First-principles data

1. 5-layer stack of WS2 in AbA BcB CaC BcB CaC stacking, anion positions in capital letters, lowest atomic plane first: r2SCAN+rVV10 lattice constant (fixed at the lone layer's) 3.173 Å, electrostatic potential step (vacuum above minus below) -107.9 mV, out-of-plane 2D polarization (positive upward) -0.955 pC/m
2. a stack of α-In2Se3 (fourfold side down), α-In2Se3 (fourfold side down) and α-In2Se3 (fourfold side up) (bottom to top) in AbBcA BcCaB CbAaC stacking, sites lettered from the bottom, anions in capitals: rev-vdW-DF2 (remark: not checked against measurements) lattice constant (fixed at the lone layer's) 4.057 Å
3. antiparallel bilayer HfSe2 sliding from AbC AcB to AbC BaC stacking, with -4% biaxial strain applied, stacking notation starts at the bottom, capitals mark anions: r2SCAN+rVV10 (remark: not checked against measurements) lattice constant (fixed at the lone layer's with this strain) 3.598 Å, change in the electrostatic potential step (vacuum above minus below) -164.8 mV, switchable 2D polarization (half the magnitude of the change in the vertical dipole per area) 0.730 pC/m, interlayer binding energy 18.40 meV/Å², sliding barrier 12.07 meV per unit cell, sliding barrier per area 1.076 meV/Å²
4. 5-layer MoS2 with AbA BaB AcA CbC BcB stacking, anion positions in capital letters, lowest atomic plane first: r2SCAN+rVV10 lattice constant (fixed at the lone layer's) 3.171 Å
5. a 5-layer stack of BN in Ab Bc Ab Ba Ac stacking, sites lettered from the bottom, anions in capitals: LDA (remark: not checked against measurements) lattice constant (fixed at the lone layer's) 2.489 Å, electrostatic potential step (vacuum above minus below) 151.7 mV, out-of-plane 2D polarization (positive upward) 1.343 pC/m
6. an antiparallel bilayer of HfSe2 on ZrSe2 sliding from AbC AcB to AbC BaC stacking, sites lettered from the bottom, anions in capitals, strained to a common lattice: rev-vdW-DF2 (remark: not checked against measurements) lattice constant 3.751 Å, change in the electrostatic potential step (vacuum above minus below) -171.1 mV, switchable 2D polarization (half the magnitude of the change in the vertical dipole per area) 0.758 pC/m
7. 3-layer stack of MoSi2N4 in AbBcBbA BcCaCcB AbBcBbA stacking, anion positions in capital letters, lowest atomic plane first: r2SCAN+rVV10 lattice constant (fixed at the lone layer's) 2.891 Å
8. In2S3 analogue of monolayer α-In2Se3, +1% in-plane biaxial strain, relaxed starting from a polar phase, metal coordination number 4 in the lower sublayer and 6 in the upper: LDA (remark: not checked against measurements; another form is lower than the polar one) lattice constant 3.863 Å, thickness between its outer atomic planes 6.26 Å, height of the middle anion above the metals' mean 0.397 Å, out-of-plane 2D polarization (positive upward) -13.43 pC/m, electrostatic potential step (vacuum above minus below) -1.517 V, mean in-plane 2D stress (positive if tensile) 1.12 N/m
9. an antiparallel bilayer of ZrSe2 sliding from AbC AcB to AbC BaC stacking, at +2% biaxial strain, sites lettered from the bottom, anions in capitals: optB86b-vdW (remark: not checked against measurements) lattice constant (fixed at the lone layer's with this strain) 3.838 Å, change in the electrostatic potential step (vacuum above minus below) -139.4 mV, switchable 2D polarization (half the magnitude of the change in the vertical dipole per area) 0.617 pC/m, 2D elastic constant C11 of one layer 60.0 N/m, 2D elastic constant C12 of one layer 9.2 N/m
10. 3 ML film of WSe2 with layer sequence (AbA)(BcB)(CaC), anion positions in capital letters, lowest atomic plane first: rev-vdW-DF2 (remark: not checked against measurements) lattice constant (fixed at the lone layer's) 3.299 Å, interlayer binding energy (per interface) 22.40 meV/Å², electrostatic potential step (vacuum above minus below) -106.7 mV, out-of-plane 2D polarization (positive upward) -0.945 pC/m
11. a bilayer of MoSSe (S-Mo-Se from the bottom) on MoSSe (Se-Mo-S from the bottom) sliding from AbA BaB to AbA CbC stacking, sites lettered from the bottom, anions in capitals: rev-vdW-DF2 (remark: not checked against measurements) lattice constant (fixed at the lone layer's) 3.228 Å
12. MoS2–WS2–MoS2 trilayer slab with atomic planes in the sequence AbA BcB CbC from bottom to top, site order bottom to top, uppercase = anion, coherently strained layers: optB86b-vdW (remark: not checked against measurements) lattice constant 3.164 Å, interlayer binding energy (per interface) 25.11 meV/Å², electrostatic potential step (vacuum above minus below) -56.9 mV, out-of-plane 2D polarization (positive upward) -0.504 pC/m